Simulation summary

Q: What does PBEsol give for gold on the zinc site (Au$_{\mathrm{Zn}}$) in monoclinic ordered Mg$_{0.6}$Zn$_{0.4}$O (C2/m) (site fraction 1/6)?
A: The lattice constant a is 9.984 Å, the lattice constant b is 2.991 Å, the lattice constant c is 7.417 Å, the mean distance from the doped site to its 6 nearest neighbours is 2.294 Å and the change in volume per atom is 2.911 %.

Task: estimate the PET-OMat-S (machine-learned potential) result for a (11$\bar{2}$0)-oriented surface of hexagonal AgAs$_{2}$PtSr$_{2}$ (P$\bar{6}$m2) (6.5 Å thin film).
Answer: surface energy 0.8 J/m²

Q: What does PBE give for the (11-20) surface of CdSnTe3 (R3m) (6.5 Å film)?
A: The theoretical band gap is 0.3 eV.

Task: estimate the PBEsol result for a (10$\bar{1}$0)-oriented surface of hexagonal manganese bismuth (MnBi) (P6$_{3}$/mmc) (7.5 Å thin film) (remark: doubtful: it includes the strain energy of another functional's geometry).
Answer: surface energy 0.9 J/m²

Q: What does PBEsol give for selenium on the antimony site (Se$_{\mathrm{Sb}}$) (site 3 of 6) in trigonal ordered In$_{0.5}$Al$_{0.5}$Sb (P3m1) (site fraction 1/18)?
A: The theoretical gap between filled and empty levels is 0.000 eV.

Q: What does EAM (force field) give for Al3FeCo2Ni2 (I4mm)?
A: The shear modulus (Hill average) is 47.74 GPa, the Young's modulus (Hill average) is 126.1 GPa, the highest zone-centre vibration of the computed cell is 353.1 cm⁻¹, the energy of mixing from Fe2CoNi and Al2CoNi in the P4/mmm structure is -68.21 meV/atom, the Poisson's ratio (Hill average) is 0.320 and the longitudinal speed of sound in a polycrystal is 5.448 km/s.

Q: What does HSE06@PBE give for orthorhombic silver tetrafluoroaurate (AgAuF$_{4}$) (Fmmm)?
A: The theoretical widest gap near the Fermi level is 3.038 eV and the theoretical gap between filled and empty levels is 3.038 eV.

Task: estimate the PBEsol result for In4P2AsBi (P1).
Answer: theoretical band gap 0.0 eV

Task: estimate the PBEsol result for a (001)-oriented surface of α-trititanium pentoxide (9.9 Å thin film).
Answer: density of states within about 0.2 eV of the Fermi level 0.487 states/eV per atom and largest spin moment on one atom 0.000 μB

Task: estimate the revTPSS result for 4H-SiC (P63mc).
Answer: theoretical widest gap near the Fermi level 2.087 eV and theoretical gap between filled and empty levels 2.087 eV
Experiment gives it a band gap of 3.26 eV (4H, 300 K).

Q: What does PBEsol give for a (100)-oriented surface of orthorhombic ordered Mg$_{0.25}$Zn$_{0.75}$O (Imm2) (6.9 Å thin film)?
A: The surface energy is 1.2 J/m².

Q: What does RPBE give for a (110)-oriented surface of bcc iron (5.9 Å thin film) (remark: doubtful: it includes the strain energy of another functional's geometry)?
A: The surface energy is 2.2 J/m².
As measured, Fe (Im-3m) has a mean surface energy of 2.17 J/m².

Q: What does PBE+D3(BJ) give for monoclinic BiSe$_{4}$V (P2/m)?
A: The volume is 23 Å³ per atom.

Task: estimate the r2SCAN result for tetragonal AlCo$_{2}$Fe (P4/mmm).
Answer: theoretical band gap 0.0 eV

Q: What does PBE give for a neutral gallium vacancy defect (v$_{\mathrm{Ga}}$) (site 3 of 3) in monoclinic ordered In$_{0.5}$Ga$_{1.5}$O$_{3}$ (Cm) (30-atom supercell, referenced to the pure elements)?
A: The defect formation energy is 9.2 eV.

Q: What does r2SCAN give for a (100)-oriented film of hafnia (HfO$_{2}$) (thickness ~8 Å, S replacing the outermost O atoms)?
A: The ionization potential is 6.9 eV.

Q: What does PBEsol give for InGaN2 (Cm)?
A: The volume is 13 Å³ per atom.

Task: estimate the r2SCAN result for a (010)-oriented surface of hexagonal Si$_{2}$TaTi (P$\bar{6}$m2) (4.4 Å thin film).
Answer: work function 3.5 eV

Q: What does LDA give for the (111) surface of Cu (Fm-3m) (8.4 Å film)?
A: The density of states within about 0.2 eV of the Fermi level is 0.345 states/eV per atom.

Q: What does PBE give for hafnium on the zirconium site (Hf$_{\mathrm{Zr}}$) in orthorhombic zirconium diphosphide (ZrP$_{2}$) (Pnma) (site fraction 1/8)?
A: The density of states within about 0.4 eV of the Fermi level is 0.168 states/eV per atom.

Q: What does PBE give for cubic Mg$_{3}$P$_{4}$Sb$_{2}$ (P$\bar{4}$3m)?
A: The volume is 26 Å³ per atom.

Task: estimate the HSE06@PBE result for Mg2WMoO8 (C2).
Answer: theoretical band gap 5.2 eV

Task: estimate the PBE result for a (11$\bar{2}$0)-oriented surface of hexagonal MoRu (P$\bar{6}$m2) (8.3 Å thin film).
Answer: mean distance to the nearest neighbour 2.594 Å, distance between the film's outermost nuclei 6.663 Å and shortest distance between two atoms 2.554 Å

Task: estimate the PBEsol result for tetragonal Cs$_{5}$Sb$_{3}$Sr$_{2}$ (I4/mmm).
Answer: theoretical band gap 0.5 eV